Simulation summary

Task: estimate the vdW-DF result for CuNa2F4 [P2_1/c, No. 14].
Answer: maximum local spin moment 0.667 μ_B

Task: estimate the HSE06 result for TaMoAuAl5 [Pmm2] (+0.5% biaxial strain in the (100) plane).
Answer: calculated band-gap energy 0.0 eV